{"compound": "Ti5Zr3PN7", "space_group": "No. 5", "system": "far pair", "method": "r2SCAN+rVV10", "remark": "doubtful: the reference from which the result counts may be unsound", "E(pair) − E(isolated defects) [eV]": -0.418}
{"compound": "RuAl12 intermetallic", "space_group": "No. 204", "method": "PET-OMat-S (machine-learned potential)", "average volume per atom [Å³ per atom]": 16}
{"compound": "In4NP3", "space_group": "No. 156", "system": "(11-20) face, 4.0 Å film", "method": "BEEF-vdW", "CBM depth below vacuum [eV]": 3.9}
{"compound": "zirconium niobium nickel silicide ZrNbNiSi2", "space_group": "No. 12", "method": "HSE06", "remark": "doubtful: it includes the strain energy of another functional's geometry", "formation energy from the elements [eV atom⁻¹]": -0.9}
{"compound": "hafnium silicide Hf3Si", "system": "(111)-oriented film, about 7 Å thick, with Ti for the outermost Hf", "method": "PBEsol", "magnetic moment per atom [Bohr magnetons per atom]": 0.1}
{"compound": "Ga3Al3NP3As2", "space_group": "No. 6", "method": "WC", "calculated band-gap energy [eV]": 0.0}
{"compound": "GaB2P3", "space_group": "No. 44", "system": "(100) face, 6.7 Å film", "method": "PBEsol", "γ_surf [J m⁻²]": 1.3}
{"compound": "Hg7Se2Te5", "space_group": "No. 8", "system": "Sb replacing Se (site 1 of 2), 1 in 6", "method": "HSE06", "calculated E_LUMO − E_HOMO [eV]": 0.000}
{"compound": "Fe2Pt intermetallic", "system": "(001)-oriented film, about 11 Å thick, with Ni for the outermost Fe", "method": "PBEsol", "mean nearest-neighbour distance [Å]": 2.522, "vertical height h between the lowest and highest atoms [Å]": 9.198, "nearest-neighbour separation between a substitutional atom and the host film [Å]": 2.458}
{"compound": "strontium bismuth sulfide SrBi2S4", "space_group": "No. 63", "method": "DD-RSH-CAM", "calculated largest gap near E_F [eV]": 1.552, "calculated E_LUMO − E_HOMO [eV]": 1.552}
{"compound": "calcium chromium nitride Ca3CrN3", "space_group": "No. 63", "system": "(001) face, 10.0 Å film", "method": "r2SCAN+rVV10", "remark": "doubtful: the cells may be in different spin or electronic states, so their differences needn't come from the stated change", "magnetic moment per atom [Bohr magnetons per atom]": 0.0}
{"compound": "α-Pd3Nb", "system": "Hf replacing Pd (site 1 of 2), 1 in 27", "method": "HSE06", "electronic density of states near the Fermi level (within about 0.4 eV) [states/eV per atom]": 0.390}